Simulation summary

We ran DFT (r2SCAN) on Y8PdAu2 [C2/m] and found that its shortest Y–Au bond length is 2.86 Å and its shortest Y–Pd bond length is 2.96 Å.
When NaCa2RuO6 [P21/c] is calculated with DFT (r2SCAN), the shortest Ru–O bond length is 1.87 Å, the shortest Na–O bond length is 2.26 Å and the shortest Ca–O bond length is 2.30 Å.
We ran r2SCAN+rVV10 on Y4AuTe2S [P2/m] and found that its shortest Y–S bond length is 2.83 Å, its shortest Y–Au bond length is 2.85 Å and its shortest Y–Te bond length is 3.10 Å.
We ran DFT (r2SCAN) on ZrTaC [Pmmn] and found that its shortest Ta–C bond length is 2.17 Å and its shortest Zr–C bond length is 2.29 Å.
We ran DFT (r2SCAN) on NaPdHg [Imma] and found that its shortest Pd–Hg bond length is 2.76 Å and its shortest Na–Pd bond length is 3.04 Å.
When Rb4MnSbCl12 [P4/mmm] is calculated with r2SCAN+U+rVV10, the shortest Mn–Cl bond length is 2.30 Å, the shortest Sb–Cl bond length is 2.38 Å and the shortest Rb–Cl bond length is 3.31 Å.
We ran r2SCAN+rVV10 on PbAs2Se4 [R-3m] and found that its shortest As–Se bond length is 2.64 Å and its shortest Pb–Se bond length is 3.01 Å.
When Nb4Ir5Sb5 [I-4] is calculated with DFT (r2SCAN), the shortest Nb–Ir bond length is 2.58 Å and the shortest Ir–Sb bond length is 2.63 Å.